DFT results

Crystal	Space group	Case	Method	Result
MgxZn1−xSiAs2 (x = 0.9)	I-42d	random-alloy phase	DFT-r2SCAN	volume 23.2 Å³ per atom
Ni3ZnB2	C2/m	(100) face, Ni-terminated, with B beneath	DFT-r2SCAN	work function 4.56 eV